Simulation summary

| Compound | Symmetry | Case | Method | Result |
|---|---|---|---|---|
| TeTi2 | P6_3/mmc | - | r2SCAN+SOC | density of states within about 0.2 eV of the Fermi level 0.715 states/eV per atom |
| Na2NiZnO4 | P2/m | +2.4% uniaxial strain along [100] | AM05 | density of states within about 0.2 eV of the Fermi level 0.372 states/eV per atom |
| B4VZr | Immm | - | HSE06 hybrid DFT | density of states within about 0.2 eV of the Fermi level 0.302 states/eV per atom |
| S4SnW | P2/m | - | rVV10 | density of states within about 0.2 eV of the Fermi level 0.245 states/eV per atom; shear modulus (Hill average) 25.96 GPa; Young's modulus (Hill average) 63.96 GPa; Poisson's ratio (Hill average) 0.232 |
| BaPtAl3 | I4mm | on the lattice of BaPtSi3 | HSE06 hybrid DFT | density of states within about 0.2 eV of the Fermi level 0.484 states/eV per atom |
| B2Fe | P6_3/mmc | - | HSE06 hybrid DFT | density of states within about 0.2 eV of the Fermi level 0.166 states/eV per atom |
| FeIr2Rh | I-4m2 | at 2 GPa | LDA (VWN) | density of states within about 0.2 eV of the Fermi level 1.158 states/eV per atom; mean Fermi velocity 3.478 10⁵ m/s; spin polarisation near the Fermi level 0.78 %; largest spin moment on one atom 2.411 μB |
| NaCl-type ScSe | - | +1.5% biaxial strain in the (110) plane, other dimensions held | r2SCAN-L | density of states within about 0.2 eV of the Fermi level 0.677 states/eV per atom; mean Fermi velocity 5.958 10⁵ m/s; energy relative to the unstrained cell 5.207 meV/atom; mean in-plane stress, positive in tension 2.836 GPa |
| β-BMo | Cmcm | - | HSE06 hybrid DFT | density of states within about 0.2 eV of the Fermi level 0.353 states/eV per atom; mean Fermi velocity 6.928 10⁵ m/s |
| AgMgPd2 | P4/mmm | - | r2SCAN meta-GGA | density of states within about 0.2 eV of the Fermi level 0.226 states/eV per atom; mean Fermi velocity 9.775 10⁵ m/s; Drude plasma energy (mean over directions) 6.179 eV; Drude plasma energy (in the basal plane) 6.234 eV; Drude plasma energy (along c) 6.068 eV; resistivity times mean free path, ρλ (mean over directions) 13.77 10⁻¹⁶ Ω m² |
| Ag3Pt | Pm-3m | at 8 GPa | SCAN | density of states within about 0.2 eV of the Fermi level 0.267 states/eV per atom; mean Fermi velocity 9.127 10⁵ m/s |
| HfTiZnGa | I-4m2 | - | r2SCAN+SOC | density of states within about 0.2 eV of the Fermi level 0.732 states/eV per atom; mean Fermi velocity 3.435 10⁵ m/s |